First-principles data

| Compound | Symmetry | Case | Theory | EA [eV] |
|---|---|---|---|---|
| InAsS3 | - | sheet | mBEEF | 4.91 |
| barium oxide (BaO3) | No. 41 | (010) slab, 14.3 Å slab | PBEsol | 2.10 |